Simulation summary

* K2PbCr2O8 (space group R-3m): r²SCAN ab-plane effective electron mass 1.3 m_e
* CdSrKBr5 (space group C2/c, #15): r2SCAN+rVV10 electron effective mass along b 0.43 m_e, conduction-band effective mass at 8° from [101] 0.45 m_e, conduction-band effective mass at 3° from [10−1] 0.48 m_e